According to N12-SX, the (100) surface of Au3InSb2 (space group I4/mmm) (7.9 Å film) (remark: doubtful) has a DOS within ~0.2 eV of EF of 0.405 states/eV per atom.
At the PBEsol level, a neutral Vac(Se) center (next to 1 Cd and 3 Hg) in Hg6CdBeSe8 (space group #111) (32-site supercell) shows an average nearest-neighbor outward relaxation at the defect site of -0.356 Å and a largest host-atom relaxation distance of 0.989 Å.
At the HSE06 level, Be2LiNaP2(11-20) surface (space group #164) (film 5.5 angstroms in thickness) shows a computed minimum direct band gap of 2.313 eV.
At the r2SCAN+rVV10 level, NiScLaP2(10-10) surface (space group #186) (film 3.5 angstroms in thickness) shows an ionisation energy of 2.77 eV.
At the PBEsol level, the (010) surface of Mn2Fe3Al3 (space group Immm) (3.9 Å film) (remark: doubtful) shows an average nearest-neighbor distance ⟨dNN⟩ of 2.398 Å, a slab thickness between the outermost nuclei of 3.119 Å and a minimum atomic pair distance r_min of 2.167 Å.
According to optB88-vdW, Pt2HfMgAs2 (space group #122) has a computed electronic band gap of 0.00 eV.
According to vdW-DF-cx, an Y(Ba) center in BaC2 (space group #15) (on 1 of 8 sublattice sites) (remark: doubtful: it includes the strain energy of another functional's geometry) has a substitution energy E_sub of -0.47 eV.
According to r2SCAN, a neutral Mo(Pd) center in PdMo2Hf3 (space group #65) (pure-element reservoirs, 24-atom supercell) has a ΔEf of 1.96 eV.
At the PET-OMat-S (machine-learned potential) level, MnCaF6 (space group #225) shows a minimum optical phonon frequency ω_min at the Γ point (imaginary modes negative) of 49.05 cm^-1.
At the HSE06 level, Rh2Cr (space group #63) shows a DOS within ~0.2 eV of EF of 0.651 states/eV per atom.
At the r2SCAN+D3(BJ) level, Ir4Ba3Ge16 (space group #69) shows a DOS within ~0.4 eV of EF of 0.424 states/eV per atom.
According to r2SCAN, the (100) surface of Pb2Sn2SeTe3 (space group C2/m) (21.8 Å film) has an ionisation energy of 4.74 eV.